1. Fe3Co (space group P4/mmm): DFT-r2SCAN percent expansion of the a axis for 1% volume expansion 0.34, Δc/c_0 in percent at a ΔV/V_0 of 1% 0.32
2. Ti-Cu compound Ti3Cu4 (space group I4/mmm): DFT-r2SCAN percent expansion of the a axis for 1% volume expansion 0.34, Δc/c_0 in percent at a ΔV/V_0 of 1% 0.33
3. copper tungsten oxide Cu2WO5 (space group C2/m): DFT-r2SCAN percent expansion of the a axis for 1% volume expansion 0.27, percentage b-axis strain at 1% volumetric strain 0.42, Δc/c_0 in percent at a ΔV/V_0 of 1% 0.62
4. Y5V2O12 (space group P-1): r2SCAN+U percent expansion of the a axis for 1% volume expansion 0.40, percentage b-axis strain at 1% volumetric strain 0.26, Δc/c_0 in percent at a ΔV/V_0 of 1% 0.38
5. I2La2Te (space group R-3m): r2SCAN+rVV10 percent expansion of the a axis for 1% volume expansion 0.25, Δc/c_0 in percent at a ΔV/V_0 of 1% 0.51
6. barium titanium oxide Ba2TiO4 (space group P21/c): DFT-r2SCAN percent expansion of the a axis for 1% volume expansion 0.41, percentage b-axis strain at 1% volumetric strain 0.26, Δc/c_0 in percent at a ΔV/V_0 of 1% 0.31
7. strontium zinc molybdenum nitride Sr2ZnMoN4 (space group Pmmn): DFT-r2SCAN percent expansion of the a axis for 1% volume expansion 0.37, percentage b-axis strain at 1% volumetric strain 0.35, Δc/c_0 in percent at a ΔV/V_0 of 1% 0.28
8. magnesium vanadium oxide MgV4O10 (space group Amm2): r2SCAN+U percent expansion of the a axis for 1% volume expansion 0.24, percentage b-axis strain at 1% volumetric strain 0.10, Δc/c_0 in percent at a ΔV/V_0 of 1% 0.66
9. Bi2O12S3 (space group C2/c): DFT-r2SCAN percent expansion of the a axis for 1% volume expansion 0.26, percentage b-axis strain at 1% volumetric strain 0.17, Δc/c_0 in percent at a ΔV/V_0 of 1% 0.57
10. molybdenum iron boride MoFe2B4 (space group Immm): DFT-r2SCAN percent expansion of the a axis for 1% volume expansion 0.30, percentage b-axis strain at 1% volumetric strain 0.35, Δc/c_0 in percent at a ΔV/V_0 of 1% 0.35
11. orthorhombic Gd2O5Ti: DFT-r2SCAN percent expansion of the a axis for 1% volume expansion 0.43, percentage b-axis strain at 1% volumetric strain 0.28, Δc/c_0 in percent at a ΔV/V_0 of 1% 0.28
12. Ca-Mg-Pt compound Ca2MgPt2 (space group Immm): DFT-r2SCAN percent expansion of the a axis for 1% volume expansion 0.25, percentage b-axis strain at 1% volumetric strain 0.25, Δc/c_0 in percent at a ΔV/V_0 of 1% 0.50